Crystal & Space group & Functional & Remark & Result & measured \\
\hline
Ni3Be2Zn & P4/mmm & r²SCAN & - & formation energy -0.39 eV per atom & - \\
LiCd2Bi & P4/mmm & r²SCAN & - & calculated band gap 0.00 eV & - \\
LaB$_{2}$C$_{4}$ & #63 & r²SCAN & - & calculated band gap 0.00 eV & - \\
NaLi2As & I-4m2 & HSE06 & - & calculated band gap 1.72 eV & - \\
laurionite-type barium hydroxide iodide & - & G₀W₀@r2SCAN (with r2SCAN's spin-orbit coupling added) & - & calculated least direct gap by G0W0 with spin-orbit coupling 6.17 eV; calculated excess of the least direct gap over the band gap by G0W0 with spin-orbit coupling 0.00 eV & - \\
Li$_{3}$ScP$_{2}$ & #164 & r²SCAN & - & net magnetic moment 0.00 μB per atom & - \\
BaHg(SCN)$_{4}$ & #82 & HSE06 & - & calculated least direct gap 3.43 eV & - \\
NaBiCr2O8 & I-4m2 & r²SCAN & - & largest coupling of a longitudinal thickness vibration 0.8 %; largest longitudinal piezoelectric strain coefficient 9.0 pC/N; largest longitudinal piezoelectric stress coefficient 0.59 C/m²; largest transverse coefficient e31,f of a clamped film 0.73 C/m²; largest longitudinal piezoelectric voltage coefficient 27.8 mV m/N; largest harvesting figure e31,f²/ε 1.8 GPa & - \\
B1 magnesium sulfide & - & r2SCAN+rVV10 & - & density-of-states mass of the electrons 0.77 mₑ; electron mass in the lightest direction 0.36 mₑ; electron mass in the heaviest direction 0.36 mₑ; electrons' distance to the next band at their edge 1.39 eV; density-of-states mass of the holes 3.57 mₑ; hole mass in the lightest direction 1.00 mₑ & - \\
LaRh$_{2}$P$_{2}$ & #129 & PBEsol with the coupling to phonons & - & Sommerfeld coefficient γ 11.86 mJ/(mol K²) & - \\
CsLuS2 & R-3m & r2SCAN+rVV10 & - & density 5.66 g/cm³; energy above competing phases -85 meV/atom; cohesive energy 5.00 eV/atom & - \\
AgBiHgI$_{6}$ & #146 & r2SCAN+rVV10 & - & density 6.36 g/cm³; energy above competing phases 13 meV/atom; cohesive energy 2.07 eV/atom & - \\
K2Pd2In & P4/nmm & r²SCAN & - & volume 40.1 Å³ per atom & - \\
CsAuSe & #63 & r²SCAN & without LO-TO splitting & highest zone-center phonon frequency 228 cm⁻¹ & - \\
LuAgTe$_{2}$ & #156 & r2SCAN+rVV10 & - & density 7.36 g/cm³; energy above competing phases 40 meV/atom; cohesive energy 4.15 eV/atom & density = 8.06 g/cm³ (trigonal, CuScS2 type, X-ray) \\
Lu$_{2}$RuCF$_{2}$ & #71 & r2SCAN+rVV10 & - & net magnetic moment 0.00 μB per atom & - \\
LuAuAl & #62 & r²SCAN & - & net magnetic moment 0.00 μB per atom & - \\
perovskite SrPdH$_{3}$ & - & r²SCAN & - & density 5.86 g/cm³; energy above competing phases -53 meV/atom; cohesive energy 3.16 eV/atom; states at Fermi level 0.13 per eV per atom & - \\
LaAuCdP2 & P3m1 & r²SCAN & - & formation energy -0.85 eV per atom & - \\
Zn$_{2}$PCl & #115 & r2SCAN+rVV10 & - & volume 21.3 Å³ per atom & - \\
Si2B2O7 & P1 & r2SCAN+rVV10 & - & calculated band gap 6.55 eV & - \\
Ba$_{2}$SeCl$_{2}$ & #164 & r2SCAN+rVV10 & - & volume 33.7 Å³ per atom & - \\
La2TeF4 & R-3m & r2SCAN, of the electrons alone, at long wavelengths & - & refractive index 2.157; birefringence 0.135 & - \\
alpha-trisodium phosphate & #114 & r²SCAN & - & static dielectric constant 6.9 & - \\